First-principles data

[rev-vdW-DF2] HCOOH(ads) on Ru(10-15) (remark: some starts fell apart, so it may be short-lived): ΔE_ZPE,ads = 0.01 eV, q_ads (Bader) = -0.44 e, adsorbate-induced work function change, one adsorbate per 1.35 nm² = -0.16 eV, harmonic ν_max of the adsorbate = 3537 cm⁻¹